Simulation summary

rhombohedral ordered Mg$_{0.5}$Zn$_{0.5}$O [R-3m, #166], neutral V$_\text{Zn}$, relative to the pure elements, supercell of 32 atoms by DFT-LDA (remark: doubtful: it includes the strain energy of another functional's geometry) → formation energy E$_f$ 5.87 eV
GaSe, neutral Ga$_\text{Se}$ in a sheet, Ga-rich limit, 36-atom supercell by GGA-PBEsol → formation energy E$_f$ 2.00 eV
monoclinic SnSi$_2$ [C2/m, #12], neutral Sn$_\text{Si}$ (next to 3 Si and 1 Sn), Sn-rich limit, 36-atom supercell by PET-OMAD-S (machine-learned potential) → formation energy E$_f$ 0.31 eV
CaCdSn [P31m], neutral Cd vacancy, 27-atom cell, from the pure elements by DFT-LDA → formation energy E$_f$ 0.96 eV